First-principles data

Calculations on Cr5Rh6Sb (C2/m) with DFT (r2SCAN) yield a calculated VBM–CBM gap of 0.00 eV.

With hybrid DFT (HSE06), we obtain for Ra2CmOsO6 (Fm-3m) a calculated VBM–CBM gap of 1.76 eV.